Simulation summary

Formula  Space group  Functional  avg. distance from Hg to its 10 NNs [angstrom]
PdHg2Al  Pm  DFT (PBEsol)  2.987